DFT results

Within RPBE on r²SCAN geometries, an extra Bi atom in amorphous W2N (relaxed from the largest voids, mean over sites) (remark: the same calculation in r2SCAN missed its lab check; a learned potential made the glass; some hops end in hardly any well; some hops don't start from their lowest state; single hops understate the barrier to diffusion) is found to have a minimum migration energy for one hop of 2.99 eV and a transition-state solution energy for the easiest hop, relative to bulk bismuth of 5.10 eV.

An In atom (bonded to 5 O at 2.09 to 2.36 Å) in amorphous In-Ga-Zn oxide (In:Ga:Zn = 2:1:1) (defect-free, quenched sample 3) was studied in r²SCAN with semicore states (remark: such values missed their lab check, which had only other elements; a learned potential made the glass), where its ¹¹⁵In NMR quadrupolar coupling parameter C_Q equals -162 MHz.

An O atom (bonded to 3 In and 1 Ga; to 2 In and 1 Ga without the defect; 2.53 Å from the defect) at an O vacancy holding one H (charge -1; as H on metal; the missing O was bonded to 1 In, 1 Ga and 2 Zn; nearest metals Zn at 1.7 Å, Zn at 1.8 Å, Ga at 1.8 Å, In at 2.6 Å and Zn at 3.3 Å) in amorphous InGaZnO4 (cooled at 270 K/ps) was studied in HSE06 on r²SCAN geometries (remark: such values missed their lab check; a learned potential made the glass; it may ionize in a larger cell; metals trap two of the electrons, and in HSE06 such forms are almost never as stable as charge +1), where its ¹⁷O quadrupole coupling C_Q (eQV_zz/h) equals 3.89 MHz.

A Si atom (bonded to 2 H and 2 Cl) of intact adsorbed SiH2Cl2 on bare RuAl (110) substrate (adsorbate coverage of 1.00 per nm²) was studied in PBEsol ΔSCF on r²SCAN+rVV10 geometries (remark: its lab check passed, but had no case like this; at best metastable, as a reacted form is lower), where its Si 2p3/2 XPS peak position on a Fermi-referenced binding-energy scale calibrated with one measured line equals 102.23 eV.

Within RPBE//rev-vdW-DF2, the reaction Al(CH3)3* → Al(CH3)2* + CH3* on Al-terminated θ-CuAl2(001) precovered with 2.2 hfac per nm² (1.83 nm² cell, hfac: hexafluoroacetylacetonate) (remark: the surface itself rearranges; counts from the reactant's rearranged layer; the search may have missed a lower arrangement of the layer) is found to have a transition-state energy relative to the gas-phase reactant of 1.51 eV.

Within transition-state theory on ωB97M-V//r²SCAN+rVV10 with a CCSD(T) cluster correction, the reaction CH3(g) + H* → CH4(g) (abstraction by a radical) at a surface Si atom on 4H-polytype SiC(11-20) covered by H (slab model with a 1.07 nm² lateral cell) (remark: r2SCAN+rVV10 missed its lab check on barriers) is found to have a common logarithm of the barrier-crossing frequency per free site, in s⁻¹, from the gas at 1 Torr and 1100 °C of 3.2, a common logarithm of the barrier-crossing frequency per free site, in s⁻¹, from the gas at 1 Torr and 1350 °C of 3.5 and a common logarithm of the barrier-crossing frequency per free site, in s⁻¹, from the gas at 1 Torr and 1600 °C of 3.7.

a parallel-aligned van der Waals bilayer of MoSi2N4 with an AbBcBbA bottom layer and a BcCaCcB top layer (sites labeled bottom to top, uppercase for anions and lowercase for cations) was studied in rev-vdW-DF2 (remark: not checked against measurements), where its energy of the valence band top measured from the vacuum level above equals -5.433 eV and its energy of the conduction band bottom with the top-side vacuum level set to zero equals -3.831 eV.

wurtzite AlN with Ca on 16.7% of the cation sites and Si on 16.7% of the cation sites ((0001) film at -2% biaxial strain, one quasi-random Al32Ca8Si8N48 cell) was studied in PBEsol (remark: the same calculation in r2SCAN+rVV10 missed its lab check), where its ion-clamped dielectric constant perpendicular to c equals 4.87 and its ε∞ parallel to c equals 5.06.